First-principles data

Compound  Space group  Case  Functional  Remark  Result
surface decomposition of AlHI* to AlI* + H* on the Al termination of θ-CuAl2(001)  -  -  rev-vdW-DF2  this method missed its lab check  forward barrier Ea,fwd, referenced to the adsorbed reactant 0.54 eV
reaction Ru(dmpd)2* + O* → Ru(CH3C(CH)CHC(CH2)CH3)(dmpd)* + OH* on Ru(10-15)  -  dmpd: 2,4-dimethylpentadienyl  optB88-vdW//rev-vdW-DF2  the same calculation in rev-vdW-DF2 missed its lab check; a much lower path may exist  E_act vs. separately adsorbed reactants 1.60 eV
freestanding (001)-oriented monoclinic HfO2 (P21/c) thin film with a thickness of 6 cation layers  -  after in-plane lattice relaxation, areas referred to the as-cut slab, bare surfaces  r2SCAN+rVV10  not checked against measurements  lower principal in-plane strain from the bulk's lattice (positive if tensile) -4.35 %; higher principal in-plane strain from the bulk's lattice (positive if tensile) 1.98 %; energy gained by relaxing the in-plane lattice 58.6 meV per cation
single Mo adatom on Si(100)-(2×1), with one OH and one H on each dimer, and every OH on the same side of the row  -  surface reaction allowed  PBEsol  the same calculation in r2SCAN+rVV10 missed its lab check; an atom lies within the surface; it reacts with the surface, and a lower structure may well be missing  adatom binding energy Eb, free-atom reference (positive = bound) 4.27 eV
YAl3N4  Cm  Cr_Y defect, chemically ordered alloy  DD-RSH-CAM  -  d_min(Cr–N), q = +2 1.75 Å; off-centre displacement of the Cr atom at charge +2 0.03 Å; d_min(Cr–N), q = +1 1.81 Å; off-centre displacement of the Cr atom at charge +1 0.02 Å; d_min(Cr–N), q = 0 1.93 Å; off-centre displacement of the Cr atom at charge 0 0.02 Å
isolated neutral Cr–Tc atom pair  -  state: lowest found, energy reference: free atoms  scalar-relativistic LDA  not checked against measurements  V(r = 0.6 Å) 948.8 eV; V(r = 0.7 Å) 519.4 eV; V(r = 0.8 Å) 285.2 eV; V(r = 0.9 Å) 160.3 eV; V(r = 1 Å) 90.90 eV; V(r = 1.1 Å) 50.59 eV
4H-silicon carbide  -  Al_C defect, lowest-energy structure taken separately for each charge  r2SCAN  the same atoms are lower as another defect; not checked against measurements  relaxation volume of the defect with charge 0 18.7 Å^3; dE_f/dε for biaxial strain in the (001) plane, tension positive, q = 0 -426 meV/%; minimum ∂E_form/∂ε over orientations, uniaxial tension along [100] with lateral relaxation, charge state 0 -201 meV/%; maximum ∂E_form/∂ε over orientations, uniaxial tension along [100] with lateral relaxation, charge state 0 -155 meV/%
an isolated pair of neutral Cs and Bi atoms  -  lowest electronic state found, positive if the Bi end is positive  scalar-relativistic r2SCAN  -  dipole moment with the atoms 0.9 Å apart 0.22 D; dipole moment with the atoms 1 Å apart -1.18 D; dipole moment with the atoms 1.1 Å apart -2.32 D; dipole moment with the atoms 1.2 Å apart -3.30 D; dipole moment with the atoms 1.3 Å apart -4.07 D; dipole moment with the atoms 1.4 Å apart -4.61 D
an isolated pair of neutral V and As atoms  -  lowest electronic state found, spin-unrestricted  scalar-relativistic r2SCAN  -  difference between the numbers of majority- and minority-spin electrons at 0.6 Å 0.00; difference between the numbers of majority- and minority-spin electrons at 0.7 Å 0.00; difference between the numbers of majority- and minority-spin electrons at 0.8 Å 0.00; difference between the numbers of majority- and minority-spin electrons at 0.9 Å 0.00; difference between the numbers of majority- and minority-spin electrons at 1 Å 2; difference between the numbers of majority- and minority-spin electrons at 1.1 Å 4
aqueous [Co(C2H3O2)2(H2O)4]  -  octahedral, quartet, ligand bound by 2 carboxyl O; ligand, in any protonation state: acetate  B3LYP-D4/C-PCM with no outer waters  -  highest harmonic vibrational frequency 3830 cm^-1
gaseous Ni(MeCp)(allyl)  -  name: (allyl)(methylcyclopentadienyl)nickel  binary-encounter-Bethe (BEB) theory on Hartree-Fock orbitals with an ωB97M-V threshold  not checked against measurements; its ionization threshold is unsure; Hartree-Fock's electronic state may differ from DFT's  σ_max (total electron-impact ionization) 22.2 Å²; energy of the electron-impact ionisation cross-section maximum 84 eV
vapor-phase conversion of RhCl(CO) into RhH2Cl(CO) via H2 oxidative addition  -  -  ωB97M-V//ωB97X-D3(BJ)  this method missed its lab check on transition metals' reaction enthalpies  ΔHr(T = 298 K) -103.6 kJ/mol; molar Gibbs energy change on reaction at 100 °C and a pressure of 1 bar -60.7 kJ/mol; molar Gibbs energy change on reaction at 200 °C and a pressure of 1 bar -49.1 kJ/mol; molar Gibbs energy change on reaction at 300 °C and a pressure of 1 bar -37.3 kJ/mol; molar Gibbs energy change on reaction at 400 °C and a pressure of 1 bar -25.5 kJ/mol
gas-phase reaction Sr(acnac)2 → Sr(acnac) + acnac  -  acnac: 4-methylamino-3-penten-2-onato  a collision-limit estimate on ωB97M(2)//PBE0-D3(BJ)  not checked against measurements  upper-limit estimate of log10(k∞ / s⁻¹) at T = 200 °C -27.7; upper-limit estimate of log10(k∞ / s⁻¹) at T = 300 °C -19.4; upper-limit estimate of log10(k∞ / s⁻¹) at T = 400 °C -13.5
α-cristobalite SiO2(101) surface with 4.9 single silanol groups per nm²  -  Hf atom (in C6H17HfN2Se; bonded to 2 N and Se, and to 2 O of the surface) of the adsorbed product of the step O-Hf(NEtMe)3* + H2Se → O-Hf(NEtMe)2(SeH)* + HNEtMe (earlier: Hf(NEtMe)4 binds at O-H and loses NEtMe as HNEtMe), at a coverage of 0.61/nm²  r2SCAN ΔSCF on r2SCAN+rVV10 geometries  not checked against measurements; the product may have lower forms; less sure for a transition metal in a compound  chemical shift of the Hf 4f7/2 binding energy relative to hafnium bonded to 4 nitrogen atoms in gaseous tetrakis(ethylmethylamido)hafnium 0.89 eV; initial-state part of the Hf 4f7/2 shift (relative to Hf bonded to 4 N in gaseous Hf(NEtMe)4) 1.36 eV; final-state (screening) part of the Hf 4f7/2 shift (relative to Hf bonded to 4 N in gaseous Hf(NEtMe)4) -0.47 eV
gas-phase dissociative ionization e⁻ + MoCp2Br2 → MoCpBr2 + Cp⁺ + 2 e⁻  -  -  r2SCAN-D4//ωB97X-D3(BJ)  not checked against measurements  minimum energy thermochemically required for the reaction at 0 K 10.59 eV
β-Si3N4(0001) (6.0 NH2/nm², 6.0 NH/nm²) after Cl substitution of 0.7 NH2/nm²  -  1.50 nm² surface cell  RPBE//r2SCAN+rVV10  -  shift of the vacuum level from the unmodified surface, relative to the potential deep in the slab 0.27 eV
Zn2SiO4 glass  -  reaction Si-O + H2O → Si-OH + H-O of one molecule with one Si-O bond, single site picked for low TS energy, d(Si–O) = 1.62 Å, attacked Si coordination 4 O, leaving O coordination 1 Si + 2 Zn, angles to the bond at that O = 95°, 142°  r2SCAN+rVV10  this method missed its lab check on reaction energies; a learned potential made the glass; other bonds change too; the search is unsure in glasses with a metal; the attacked bond doesn't fully break; includes a lasting rearrangement of the glass  ΔGr (T = 25 °C, pi = 1 bar for every gas) 0.07 eV; ΔGr (T = 400 °C, pi = 1 bar for every gas) 0.70 eV; ΔGr (T = 900 °C, pi = 1 bar for every gas) 1.51 eV
TiRuSi  Pnma  structure optimized with r2SCAN, axes chosen so that c > a > b  r2SCAN  -  mean Fermi velocity vF 2.32 ×10⁵ m/s
pristine MgO (100) facet  -  adsorbed atomic O, at a coverage of 0.71/nm²  r2SCAN on r2SCAN+rVV10 geometries  -  change in vacuum level on adsorption (after minus before) 0.25 eV
Σ3 (110) twist grain boundary in bcc Fe  -  -  RPBE  the same calculation in r2SCAN missed its lab check  γGB 0.458 J/m²
the reaction CH2CO* + O* → CHCO* + OH* on Rh(111)  -  -  optB88-vdW//rev-vdW-DF2  the same calculation in rev-vdW-DF2 missed its lab check; a lower path, on which other bonds change too, may exist  E_act vs. separately adsorbed reactants 1.45 eV
reaction TaCp(NH)(CO)2* → TaCp(NH)(CO)* + CO* on N-terminated ε-TaN(10-11)  -  -  rev-vdW-DF2  this method puts whole depositions too far uphill  energy of reaction with all species adsorbed separately -0.13 eV
the reaction Al(EtCp)Cl* → AlCl* + (EtCp)* on Al/Co-terminated CoAl(110)  -  -  RPBE//rev-vdW-DF2  this method puts whole depositions too far uphill  energy of reaction with all species adsorbed separately -0.10 eV
indium gallium zinc oxide  R3m  F_i defect, under the most favourable growth conditions for the dopant, Δμ_F = -2.84 eV relative to the elemental phase  r2SCAN with HSE06 band edges + a polaron self-interaction correction  a lower state may be missing; not checked against measurements  energy of formation for net charge 0 with the electron chemical potential at the VBM 3.29 eV